{"formula": "La3YC8", "sg": "Immm", "xc": "PBEsol", "electronic density of states near the Fermi level (within about 0.4 eV) [states/eV per atom]": 0.323, "isotropic shear modulus μ (Hill approximation) [GPa]": 36.64, "Hill Young's modulus EH [GPa]": 98.55, "largest normal-mode wavenumber at the simulation cell's Brillouin-zone center [cm⁻¹]": 1658, "formation energy referenced to the I4/mmm phases of YC2 and LaC2 [meV/atom]": 23.89, "Poisson's ratio (Voigt–Reuss–Hill average)": 0.345}